- Y+P co-substituted HfO₂ with the tetragonal P42/nmc structure (cation-site fractions: 6.25% Y, 6.25% P), σ = 0, single SQS configuration, Hf₂₈Y₂P₂O₆₄: r2SCAN+rVV10 (remark: the tetragonal cell is distorted, and is tetragonal only on average) mean Bader net atomic charge on yttrium 2.27 e, mean Bader net atomic charge on hafnium 2.74 e, mean Bader net atomic charge on phosphorus 3.87 e, mean Bader net atomic charge on oxygen -1.39 e
- the first intermediate in the aqueous cleavage of the Zr-O bond of Zr(OH)3-OZr(OH)3 (a cluster model of ZrO2) by H2SO4, 3 further explicit waters, etchant at 1 mol/L, its parts already together, a path on which the metal first binds the new group; at this point: with the bond whole and a new group other than water on the metal: ωB97M-V/SMD//B3LYP-D4 Wiberg bond index of the Zr–O bond to the leaving group 0.94
- MoF₆ adsorbed on the clean GaAs(110) surface, non-dissociative adsorption, θ = 0.74 nm⁻²: HSE06-D3//r2SCAN+rVV10 (remark: the same calculation in r2SCAN+rVV10 missed its lab check) ΔE_ads (negative means binding) -0.85 eV
- 4H-SiC (P63mc), As on Si's site next to interstitial C, 4H polytype, charge 0, Cs symmetry, local vibrational mode: the highest of 2, mainly a stretch of C-C: PBEsol at r2SCAN's lattice harmonic frequency ω 1422 1/cm
- α-cristobalite SiO2(101) with 4.9 single silanols per nm², reaction O-H* + ScCp3 → O-Sc(C5H5)2* + CpH (first ligand exchange), 1.63 nm² cell: HSE06-D3(BJ)//r2SCAN+rVV10 with a ωB97M-V cluster correction (remark: not checked against measurements; a ligand has slipped in that state) E_ads before reaction (negative = bound) -1.28 eV
- gaseous LaCpBr, name: bromo(cyclopentadienyl)lanthanum: ωB97M-V//ωB97X-D3(BJ) (remark: not checked against measurements) adiabatic ionization energy (AIE) 5.12 eV
- protolytic cleavage of a ligand from HfF₄ by CH₃C(O)OH yielding Hf(CH₃C(O)O)F₃ and HF in the gas phase: PBE0-D3(BJ)//ωB97X-D3(BJ) (remark: the same calculation in ωB97M-V missed its lab check on activation energies; the saddle lies below the separated products) enthalpy barrier at 298 K with respect to the free reactants on the singlet potential energy surface -25.9 kJ mol⁻¹
- Ga₇AlAs₈ (F4̄3m), platinum substituting for aluminum (Pt(Al)), alloy with ordered site occupancies: HSE06 most positive thermodynamically stable charge state 1 e
- Si(OH)₃(SiH₂CH₃) + H₂O₂ → Si(OH)₃(OSiH₂CH₃) + H₂O (in water), 1 M undissociated species in pure water, implicit solvent only: LC-ωPBE-D3(BJ)/SMD//B3LYP-D4 (remark: checked against only a few measurements) change in Gibbs energy on reaction at 25 °C -548.1 kJ mol⁻¹
- gaseous SnBrI, name: bromoiodotin: binary-encounter-Bethe (BEB) theory on G0W0 levels//ωB97X-D3(BJ) (remark: not checked against measurements) Maxwellian electron-impact ionization rate coefficient at Te = 2 eV 8.6e-16 m³/s, Maxwellian electron-impact ionization rate coefficient at Te = 3 eV 6.1e-15 m³/s, Maxwellian electron-impact ionization rate coefficient at Te = 5 eV 3.3e-14 m³/s, Maxwellian electron-impact ionization rate coefficient at Te = 10 eV 1.4e-13 m³/s
- HfO₂:(Sr,Ta) in the polar Pca2₁ phase, on 6.25% and 12.5% of cation sites respectively, 0 GPa, Hf₂₆Ta₄Sr₂O₆₄ quasirandom supercell, single configuration, single domain, 1-axis on the long axis, 3-axis on the polarization vector as defined from cubic fluorite: LDA (remark: not checked against measurements) stiffness tensor element c11 380 GPa, stiffness tensor element c22 392 GPa, stiffness tensor element c33 398 GPa, stiffness tensor element c23 140 GPa, stiffness tensor element c13 131 GPa, stiffness tensor element c12 156 GPa
- Ge(111) with a monolayer of H (one on each outermost Ge atom), etch step (*Ge)SiH3 + HF(g) + H2O(g) → *GeH + H2O(g) + SiH3F(g) (HF breaking the last Si-Ge back bond, with H2O as the proton's relay), supercell cross-section 1.25 nm²: rev-vdW-DF2//r2SCAN+rVV10 (remark: r2SCAN+rVV10 missed its lab check on barriers) activation energy from the adsorbed state 0.89 eV, relative TS energy (separated reactants = 0) 0.21 eV, Ea,rev (from adsorbed products) 1.33 eV
- AsH₃ adsorbed at the hydroxylated (111) facet of bixbyite-structured Y₂O₃ bearing 3.1 bridging OH groups per nm², non-dissociative adsorption, θ = 0.52 nm⁻²: HSE06-D3//r2SCAN+rVV10 (remark: not checked against measurements) ΔE_ads (negative means binding) -0.58 eV
- hydroxylated (1̄11) face of monoclinic-phase HfO₂ with singly coordinated OH at 2.3 nm⁻² and bridging OH at 2.3 nm⁻², band of the bend of OH bonded to two Hf (one mode per cell) at the reacting site after the step O-MoF5* + H2O → O-MoF4(OH)* + HF (earlier: MoF6 binds at O-H and loses F as HF), supercell cross-section 1.3 nm²: PBEsol (remark: not checked against measurements; other bonds also changed, which the equation doesn't show; the product may have lower forms; rough, from few k-points) infrared intensity per cell, sum of the two in-plane polarizations 250 km/mol
- amorphous In-Ga-Zn oxide (In:Ga:Zn = 2:3:1), O atom (bonded to 1 In and 2 Ga; 2.38 Å from the defect) at an O vacancy (charge 0; the missing O was bonded to 2 In, 1 Ga and 1 Zn; nearest metals Zn at 1.4 Å, In at 1.8 Å, In at 2.3 Å, Ga at 2.7 Å and Ga at 3.8 Å): HSE06 on r2SCAN geometries (remark: such values missed their lab check; a learned potential made the glass) C_Q (e²qQ/h) of ¹⁷O 5.89 MHz
- excess Sb atom in non-crystalline TiN, largest interstitial voids as initial sites, relaxed, arithmetic mean over sites: r2SCAN (remark: a learned potential made the glass) net Bader charge on Sb at the saddle point of the lowest-barrier jump -0.36 e, Bader atomic volume of Sb at the saddle point of the lowest-barrier jump 25.7 Å3, local magnetic moment of Sb at the transition state of the lowest-barrier jump 0 μB, minimum Sb–neighbour separation at the saddle point of the most facile hop 2.25 Å
- pre-reaction complex of the gas-phase protolysis Ta(NH₂)₂I₃ + NH₃ → Ta(NH₂)₃I₂ + HI, S = 0: ωB97X-D3(BJ) entropy relative to the separated reactants at 298 K and 1 bar -152.2 J/(mol K), sum of Hirshfeld charges on the atoms of the first reactant -0.23 e
- bare amorphous InGaZnO4, C atom (bonded to 3 H and N; one of 10 alike) of intact adsorbed Ta(NMe2)5, coverage 0.86 per nm²: HSE06 ΔSCF on r2SCAN+rVV10 geometries (remark: not checked against measurements; one small patch, and a learned potential made the glass; partly dissociated, with a bond stretched by over 18%; at best metastable, as a reacted form is lower; a bond of the surface opens) C 1s core-level shift referenced to C with 3 H neighbours and one N neighbour in Ta(NMe2)5 vapour 0.55 eV
- monoclinic zirconia, manganese substituting for zirconium (Mn(Zr)), charge -1, spin 2, about C1 symmetry, nucleus: Zr with 7 O at 2.06 to 2.31 Å, 3.3 Å from the atom with the most spin: HSE06 (remark: hardly checked against measurements for such a metal; the isotropic part is numerically unsure by about 3 MHz; the isotropic part lacks core polarization) A(⁹¹Zr) principal value (smallest in magnitude) -1.28 MHz, intermediate-magnitude principal value of the ⁹¹Zr hyperfine tensor -1.69 MHz, ⁹¹Zr hyperfine interaction tensor eigenvalue of greatest magnitude -2.45 MHz
- Ni(111) with 4.8 Cl per nm² on its terrace, etch step *NiCl + *Cl → NiCl2(g) (the Ni is an adatom, and takes Cl from the terrace), 0.83 nm² cell: RPBE//r2SCAN+rVV10 (remark: not checked against measurements; another form of the site takes a further ligand with no barrier; the open-shell product is less sure) net reaction energy after product desorption 1.02 eV
- reaction Ru(acac)2(CO)2* + H* → Ru(acac)(CO)2* + Hacac* on Al/Ru-terminated RuAl(110), Hacac: acetylacetone (enol), acac: acetylacetonate: RPBE//rev-vdW-DF2 (remark: this method puts whole depositions too far uphill) energy change of the surface reaction, each species adsorbed on its own -0.65 eV
- amorphous gallium-zinc oxide (1:5 Ga:Zn), Ga atom (bonded to 4 O; 3.70 Å from the defect) at interstitial H (charge -1; as H on metal; nearest metals Zn at 1.6 Å, Zn at 1.7 Å, Zn at 2.5 Å, Zn at 3.0 Å and Ga at 3.0 Å): HSE06 on r2SCAN geometries (remark: such values missed their lab check; a learned potential made the glass; usually not the lowest form at this charge; includes a lasting rearrangement of the glass) ⁷¹Ga C_Q -13.2 MHz
- step Rh(acac)(CO)₂* → Rh(CO)₂* + acac* on an Rh(211) slab carrying 5.6 preadsorbed CH₃ per nm², 1.78 nm² cell, acac: acetylacetonate: harmonic transition-state theory on RPBE//rev-vdW-DF2 (remark: may be too fast, as any rise to the separated fragments isn't counted) log10 of the reactive sticking probability at 300 °C, assuming no blocking by the layer -19.9
- hydroxylated β-Ga₂O₃ substrate, (010) face, OH site density 5.8 nm^-2 (terminal) and 5.8 nm^-2 (bridging), reaction OH* + H2O2 → OOH* + H2O (surface group's replacement), periodic surface cell, 1.37 nm²: HSE06-D3(BJ)//r2SCAN+rVV10 (remark: not checked against measurements) reactant adsorption energy (negative if bound) -0.91 eV, overall reaction energy, from separated reactants to separated products 0.43 eV, reaction energy from separated reactants to separated products, best site found -0.10 eV, pre-desorption reaction energy, from separated reactants to adsorbed products -0.73 eV, E_des (product) 1.16 eV
- amorphous indium-gallium oxide (1:5 In:Ga), O atom (bonded to 2 In and 1 Ga; 3.19 Å from the defect) at interstitial H (charge -1; as H on metal; nearest metals Ga at 1.6 Å, Ga at 2.1 Å, In at 2.9 Å, Ga at 3.0 Å and Ga at 3.0 Å): HSE06 on r2SCAN geometries (remark: such values missed their lab check; a learned potential made the glass; usually not the lowest form at this charge) C_Q (e²qQ/h) of ¹⁷O 4.90 MHz
- a single Mn adatom on bare Si(100), with buckled dimers (p(2×2)), unreacted with the surface: HSE06+D3(BJ)//r2SCAN+rVV10 (remark: the same calculation in r2SCAN+rVV10 missed its lab check; the intact adatom is only metastable) Eb = E_slab + E_atom − E_slab+atom 2.30 eV
- GaN(0001), with OH on three in four of the top Ga atoms and H₂O on the rest, reaction O-H* + Si2Cl6 → O-Si(SiCl3)Cl2* + HCl (first ligand exchange; SiCl3 = trichlorosilyl), periodic surface cell, 1.05 nm²: HSE06-D3(BJ)//r2SCAN+rVV10 (remark: not checked against measurements; the polar slab has an unscreened field) overall reaction energy, from separated reactants to separated products -0.77 eV
- purple plague (Fm3̄m), V_Au–Br complex, Br neighboring 8 Al, incl. Au vacancy formation, μ_Br from HBr with H₂ as product, μ_Au from pure Au: PBEsol on rescaled r2SCAN geometries (remark: not checked against measurements) dissolution energy neglecting zero-point vibrations 3.28 eV, solution energy including r2SCAN zero-point energy 3.26 eV
- Ge vacancy near the interface of pseudomorphic Si on Si0.75Ge0.25(001), 7.5 Å from interface 1 on the Si₀.₇₅Ge₀.₂₅ side, at a site with 2 Ge and 2 Si nearest neighbours: HSE06 (remark: one site in one model; a nearby site is lower; a lower state of another sort isn't counted; includes a wider rearrangement of the stack; this method missed its lab check) effective electron correlation energy, U_eff, of the defect in charge state -1 0.27 eV
- reaction NO* → N* + O* on Si/Ti-terminated C54-TiSi2(131) (axes a < b < c): rev-vdW-DF2 dTS(N-O), breaking bond 1.75 Å, magnitude of the TS imaginary frequency with the slab atoms held fixed 559 1/cm, Bader charge on the adsorbate in the transition state (net) -2.01 e, ZPE difference between transition state and initial state -0.04 eV
- elementary step CH₃CC* → CH₂CC* + H* on the Al/Cu-terminated θ-CuAl₂(101) surface: rev-vdW-DF2 (remark: this method missed its lab check) reaction barrier measured from the adsorbed reactant 1.17 eV
- aqueous [Cu(C8H4O4)(H2O)2]⁻, T-shaped, singlet, ligand bound by 1 carboxyl O; ligand, in any protonation state: phthalate: ωB97M-V/SMD//B3LYP-D4 with no outer waters Cu–O(carboxy) WBI 0.23, lowest Cu–O(H2O) WBI 0.06, max. WBI(Cu–OH2) 0.17